Calculated properties

orthorhombic AlNd3S6 in No. 36 by HSEsol (remark: without LO-TO splitting) -> top optical phonon 460 cm-1
orthorhombic VCr2RaO6 in No. 63 by r2SCAN+U -> net moment 0.00 μB/atom